Simulation summary

Formula  Symmetry  System  Theory  Result
GeSb2Te4 (GST-124)  -  atomically thin sheet, bilayer, 180° twist, Te on top of Sb  rev-vdW-DF2  a 4.245 angstrom; average nearest-neighbor distance ⟨dNN⟩ 2.984 angstrom; thickness between the outermost atoms 25.18 angstrom; center-to-center interlayer distance 14.06 angstrom
ordered Al0.5In0.5P0.5As0.5  R3m, #160  -  DFT (LDA)  conduction-band effective mass 0.08 m_0
In2GaAlAs4  P-4m2  -  DFT-r2SCAN  ρ 5.095 g/cm³; average nearest-neighbor distance ⟨dNN⟩ 2.515 angstrom; a 4.158 angstrom; lattice parameter c 11.80 angstrom; As–neighbour distance averaged over the 4 closest atoms 2.551 angstrom
ordered Mg0.5Zn0.5Se  Pmc2_1, #26  (3,3) superlattice  DFT-PBEsol  directional harmonic mean hole mass ⟨1/mh*⟩⁻¹ 0.381 m_0
TaWSiGe  Pmm2, #25  (2,2) superlattice  PW91+SOC  DOS within ~0.4 eV of EF 0.443 states/eV per atom
CrSe2 (chromium diselenide)  -  atomically thin sheet  PW91  DOS within ~0.2 eV of EF 0.786 states/eV per atom; spin polarization ratio near the Fermi energy 83.88 %; largest on-site spin moment 2.443 μB
ZnGeAsP  I2_12_12_1, #24  (1,1) superlattice  DFT-r2SCAN  directional harmonic mean hole mass ⟨1/mh*⟩⁻¹ 0.161 m_0
Bi2Te2Se  -  atomically thin sheet, bilayer, 180° twist, Te on top of Te  rSCAN  calculated minimum direct band gap 1.090 eV